Calculated properties

the RPA on formation and cohesion (on r²SCAN's orbitals) run on Al2Sb2Te5 (space group P-3m1) finished: RPA cohesive energy = 2.78 eV per atom, RPA energy of formation ΔE_f = -0.227 eV per atom
r2SCAN run on TaOs3 intermetallic (space group P63/mmc) finished: heat of formation = -0.12 eV per atom